Calculations on MgZrAu4 in Cmmm, no. 65 with r²SCAN yield an ε2 at 3 eV excluding the intraband (Drude) term of 15 and an ε2 at 5 eV excluding the intraband (Drude) term of 11. Calculations on La3Al in Pmmn, no. 59 with r²SCAN yield a mean La Bader volume of 29.7 Å3 and a mean Al Bader volume of 33.8 Å3.